DFT results

HSE06 (relaxed in HSE06) run on H_i in a-In-Zn-O (In:Zn = 2:1), 168-atom supercell, sample 6, EF at the CBM, referenced to ½H2 (remark: a learned potential made the glass; the activation energy is too high, to judge by measurements; the highest saddle's energy is only estimated) finished: E_f + Em (lowest formation energy, long-range migration barrier), q = +1 = -0.16 eV
r2SCAN+rVV10 run on pseudomorphic Pt/V(110) (remark: this method missed its lab check on wetting; the slab's magnetism may be an artefact) finished: energy per atom to add ML 2, referenced to strain-free bulk metal = 0.27 eV, energy per atom to bury the first monolayer beneath the top substrate layer = 0.71 eV
HSE06 on r2SCAN geometries run on non-crystalline In–Ga–Zn oxide with [In]:[Ga]:[Zn] = 1:4:1, H atom (of a hydroxyl; nearest O at 0.969 and 2.34 Å; its O has Ga at 1.92 Å (which has 5 O), Ga at 2.02 Å (4 O)) at interstitial H (charge -1; as a hydroxyl; nearest metals Ga at 2.4 Å, Ga at 2.5 Å, Ga at 2.9 Å, In at 3.1 Å and Ga at 3.3 Å) (remark: such values missed their lab check, which had only other elements; a learned potential made the glass; metals trap two of the electrons, and in HSE06 such forms are almost never as stable as charge +1) finished: C_Q(²H) = 0.293 MHz, asymmetry ηQ of the quadrupole coupling tensor = 0.05
PBEsol + Landauer transport run on S substituting for Si at the (111) twin boundary in MnP-type NiSi, 2.63 solute atoms per nm² (remark: the same calculation in r2SCAN missed its lab check on pure metals' clean boundaries; may not be converged) finished: impurity-induced excess boundary resistance (resistance × area) = 0.24 fΩ m², Sharvin-corrected specific resistance = 1.71 fΩ m², 1 − T̄ (T̄ = mean electron transmission probability) = 51.5 %, Landauer G/A = 0.3014 ×10¹⁵ S/m²
transition-state theory on HSE06-D3(BJ)//r2SCAN+rVV10 run on amorphous Al2O3 with 7.2 OH per nm², reaction PH2(tBu) → PH(tBu)* + H* (PH2(tBu) = (tert-butyl)phosphine), 1.11 nm² cell, gas at 10 Pa (remark: r2SCAN+rVV10 missed its lab check on sticking probabilities; one patch of a glass that a learned potential made; the product can fall back, so it assumes a further step that takes 1 s; the slab has a lower form; with estimated vibrations) finished: log10 of net reaction events per site per second at 150 °C, disregarding competing reactions = -29.6, log10 of net reaction events per site per second at 250 °C, disregarding competing reactions = -26.5, log10 of net reaction events per site per second at 350 °C, disregarding competing reactions = -24.4, log10 of net reaction events per site per second at 450 °C, disregarding competing reactions = -22.8
RPBE on rescaled r2SCAN geometries run on Ti2N (P42/mnm, #136), bound H–vacancy pair, with the vacancy on the Ti site,, hydrogen with 3 Ti and 1 N in its coordination shell (remark: not checked against measurements) finished: vacancy trapping energy of interstitial hydrogen neglecting zero-point energy (positive when trapping is favorable) = 0.34 eV, trapping energy of interstitial hydrogen at the vacancy (positive if trapping is favourable, including r2SCAN zero-point energy) = 0.36 eV
PBEsol run on polar orthorhombic ZrO2 (space group 29) with cation-site Y at 6.25% and compensating O vacancies on 1.56% of the O sublattice, polar-phase (001) in-plane lattice, ε∥ = +3%, this phase in its lowest-energy epitaxial orientation, single quasirandom Zr30Y2O63 supercell (remark: not checked against measurements) finished: shortest lattice parameter of the pseudocubic cell = 4.972 Å, middle pseudocubic lattice parameter = 5.218 Å, pseudocubic long-axis length = 5.423 Å
r2SCAN run on Al0.83Sc0.17N in the NaCl (B1) structure containing 8.33% yttrium on the metal sites, zero stress, one Al36Sc8Y4N48 special quasirandom structure (SQS) (remark: not checked against measurements) finished: unit-cell parameter a = 4.224 Å